Calculated properties

Within r2SCAN, CrAuTe4 in P2/m (remark: not the ground state) is found to have a volume of 28.7 Å³ per atom.
AgNiP in I4/mmm was studied in r2SCAN+rVV10, where its volume equals 14.1 Å³ per atom.
LiIrSe2 in R-3m (-3% biaxial strain in the (11-20) plane) was studied in PBEsol, where its volume equals 17.4 Å³ per atom.
Rb4Au4Se2TeS in Imm2 was studied in r2SCANh+SOC, where its volume equals 33.6 Å³ per atom.